crystal & space group & theory & specific surface energy [J/m^2] \\
\hline
V$_{3}$Ru$_{8}$Al$_{3}$Sn$_{2}$ (100) surface & Pm-3m, No. 221 & r2SCAN+rVV10 & 3.09 \\